Compound, Space group, Functional, ρλ product along the least favorable axis [×10⁻¹⁶ Ω m²]
Cu6Ba2P5, No. 139, r2SCAN, 44.9